With r2SCAN, we obtain for Ge diffusion along the coincidence interface of Rh(111) with Ti-terminated TiN(111) (matched at 16:13 surface cells, rotated by 13.9°, TiN strained by -0.4% and -0.4%) (remark: this method missed its lab check; an idealized interface; metastable, as the host can rebuild around the defect) an energy of the Ge–vacancy pair on the Rh lattice sites above the Ge ground-state configuration there of 1.27 eV.